{"formula": "α-quartz O2Si", "case": "complex formed by B at the Si position and Cu at an interstitial site, C1 geometry, q = +1", "xc": "RPBE at r²SCAN's lattice", "interatomic distance d_B–O from the defect B, averaged over 2 adjacent O atoms [Å]": 1.412}